Calculated properties

r2SCAN+rVV10 gives a-Se43Ge37In20 (remark: a learned potential made the glass; this method failed its lab check; its conductivities tend to be low) an Allen-Feldman thermal conductivity at 600 K of 0.228 W/(m K).